Calculated properties

crystal & symmetry & system & theory & remark & surface energy γ [J/m^2] \\
\hline
HgAg₂I₄ & I4̄2m, No. 121 & (101) slab, 22.6 Å film & PBEsol & - & 0.11 \\
ZnPt₅ & P4/mmm, No. 123 & (110) slab, 9.7 Å film & PET-OMat-S (machine-learned potential) & - & 1.75 \\
CuCa₂O₂Cl₂ & I4/mmm, No. 139 & (100) slab, 9.6 Å film & r2SCAN+D3(BJ) & doubtful: it includes the strain energy of another functional's geometry & 1.14 \\
NbZrO₄ & C2/m, No. 12 & (001) slab, 6.4 Å film & r2SCAN-L & doubtful: it includes the strain energy of another functional's geometry & 0.97 \\